HfO2 (Pbcn, SG 60) with germanium at 37.5% of cation sites, cell and ions relaxed to zero stress, single Hf20Ge12O64 SQS cell by HSE06 on r2SCAN+rVV10 geometries (remark: not checked against measurements) → computed band gap (counting any defect levels) 4.89 eV
anatase polymorph of TiO2 with 1 O-site vacancy and substitution of 2 Ti by Dy per 8 formula units, relaxed to zero stress, lowest-energy configuration sampled, SG P1 by DFT (LDA) (remark: not checked against measurements; the anatase cell is probably only metastable; the anatase cell is partly reconstructed; 4f levels left out) → computed band gap 2.77 eV